First-principles data

Q: What does ωB97M-V/SMD//B3LYP-D4 give for the reaction intermediate for cleavage of the In–O bond in In(OH)2(H2O)-OIn(OH)2(H2O) (In2O3 cluster model) by HCl in aqueous solution (3 further explicit waters, etchant at 1 mol/L, its parts already together, a path on which the metal first binds the new group; at this point: with the bond whole and a new group other than water on the metal)?
A: The Wiberg bond index of the In–O bond to the leaving group is 0.32.